{"formula": "B1 Hf1", "sg": "Cmcm", "xc": "DFT-r2SCAN", "remark": "without LO-TO splitting", "top zone-centre optical mode [cm^-1]": 614}
{"formula": "O6 Ru2 Sr1", "sg": "P-31m", "xc": "PBEsol0", "V/N [A^3/atom]": 13.2}
{"formula": "Ca1 Pb1 S1 Se1", "sg": "R3m", "xc": "DFT-PBEsol", "computed band-gap energy [eV]": 1.44}
{"formula": "B2 O5 Sr1 Zn1", "sg": "C2", "xc": "DFT (LDA)", "electron band mass [m_0]": 0.50}
{"formula": "Ag1 B1 Se2", "sg": "I-42d", "xc": "DFT-r2SCAN", "lowest Γ-point phonon frequency excluding acoustic modes (imaginary reported as negative) [cm^-1]": 27.17}
{"formula": "fcc Cu", "case": "strained +5.4% in shear between [001] and [110]", "xc": "rSCAN", "D(E) averaged from about 0.2 eV below to about 0.2 eV above EF [states/eV per atom]": 0.282, "mean Fermi speed [10⁵ m/s]": 11.56, "shear stress component [GPa]": 4.862}
{"formula": "Ag1 Cu3 S4 Tl4", "sg": "I-42m", "xc": "WC", "computed band-gap energy [eV]": 0.21}
{"formula": "Ag1 Cs4 Cu3", "sg": "Pmm2", "xc": "HISS", "V/N [A^3/atom]": 43.6}
{"formula": "Al2 S2 Te1", "sg": "I41md", "xc": "AK13", "remark": "doubtful", "electron band mass [m_0]": 0.68}
{"formula": "Nb2CSb MAX phase", "xc": "LAK", "D(E) averaged from about 0.2 eV below to about 0.2 eV above EF [states/eV per atom]": 0.526}
{"formula": "Fr2RhF5", "sg": "P4/mmm", "xc": "DFT-PBEsol", "lowest Γ-point phonon frequency excluding acoustic modes (imaginary reported as negative) [cm^-1]": -105.4}
{"formula": "Cs2 F4 O2 Os1", "sg": "C2/m", "xc": "DD-r²SCANH", "computed minimum direct band gap [eV]": 5.624}